Computed values

cubic copper tantalum telluride in P-43m, cubic; r2SCAN, static, by perturbation theory; static powder d_eff: 23.27 pm/V; maximum co-polarised NLO coefficient d in the static limit: 31.80 pm/V
cubic CoBiSe in P213, cubic; r2SCAN+rVV10; G-modulus: 73 GPa; elastic modulus (E): 179 GPa
MoRe2B6 in Cmcm, element: B; r2SCAN, with a core hole; average B 1s core-electron binding energy (CEBE) in the core-hole approach: 187.25 eV; largest B 1s core-level shift between any two sites: 0.14 eV
tetragonal In2MgP4 in I-42d, tetragonal, temperature: 300, grain: 20; r2SCAN+rVV10; lattice thermal conductivity along the most conductive direction at 300 K (BTE, r2SCAN): 6.89 W/m-K; mean κ_lat at 300 K with no phonon–isotope scattering (r2SCAN phonon BTE): 6.44 W/m-K; 4-phonon to total scattering rate ratio for heat-carrying modes (phonon BTE, r2SCAN, 300 K): 10.3 %; r2SCAN BTE mean free path Λ_50 at 50% thermal conductivity accumulation at 300 K: 241.1 nm; aa component of the lattice thermal conductivity tensor at 300 K (BTE with r2SCAN force constants): 6.19 W/m-K; component of the lattice thermal conductivity tensor along b at 300 K (DFT-r2SCAN, BTE): 6.19 W/m-K
monoclinic Al4Mg2Ca3Si4P2 in C2/m, monoclinic; r2SCAN; K_0: 63 GPa
Li18ZnNi3Mn4(CO3)8F18 in P-1; r2SCAN; volumetric mass density: 3.45 g/cm³; formation energy ΔE_cp relative to the most competing phases: 33 meV/atom; cohesive energy per atom: 4.96 eV atom⁻¹
KTP-type KGaPO4F; r2SCAN; volume: 13.1 Å³/atom
KBa2GaO4 in Pnma, temperature: 300; r2SCAN; lattice thermal conductivity along the most conductive direction at 300 K (BTE, r2SCAN): 1.53 W/m-K; mean κ_lat at 300 K with no phonon–isotope scattering (r2SCAN phonon BTE): 1.45 W/m-K; 4-phonon to total scattering rate ratio for heat-carrying modes (phonon BTE, r2SCAN, 300 K): 14.0 %; r2SCAN BTE mean free path Λ_50 at 50% thermal conductivity accumulation at 300 K: 15.1 nm; aa component of the lattice thermal conductivity tensor at 300 K (BTE with r2SCAN force constants): 1.46 W/m-K; component of the lattice thermal conductivity tensor along b at 300 K (DFT-r2SCAN, BTE): 1.53 W/m-K